Calculations on gallium aluminum fluoride (Ga2AlF6) (space group C2/m) with GGA-PBEsol yield an average distance from the Ga site to its 5 nearest neighbors of 2.207 angstrom.